CF2OS (space group P21/c), -1.5% biaxial strain in the (010) plane / rVV10 / electron band mass 3.32 m_0